Task: estimate the the learned potential PET-OMATPES (at r²SCAN's structures) result for CrB-type GaLu.
Answer: energy of formation ΔEf from a machine-learned interatomic potential -0.717 eV per atom and pressure predicted by a machine-learning interatomic potential for the DFT-relaxed cell -0.5 GPa

Q: What does the learned potential PET-OMATPES (at r²SCAN's structures) give for CrTiAs [P-62m, no. 189]?
A: The energy of formation ΔEf from a machine-learned interatomic potential is -0.741 eV per atom, the machine-learned force field energy relative to decomposition products of other compositions is -41 meV atom⁻¹ and the pressure predicted by a machine-learning interatomic potential for the DFT-relaxed cell is -0.6 GPa.